[DFT (PBEsol)] rhombohedral Pt3CoIr4Sr8 (R3m): density of states within about 0.4 eV of the Fermi level = 0.760 states/eV per atom, spin polarisation near the Fermi level = -16.63 %, largest spin moment on one atom = 1.382 μB, energy of mixing from Sr2IrPt and Sr2IrCo in the R3m structure = -5.387 meV/atom
[DFT (PBEsol)] Cu2InMnSe4 (I-42m), Mg substituting for In, 1 in 4: density of states within about 0.4 eV of the Fermi level = 0.349 states/eV per atom, spin polarisation near the Fermi level = 74.79 %, net spin moment of the cell = 15 μB, largest spin moment on one atom = 3.744 μB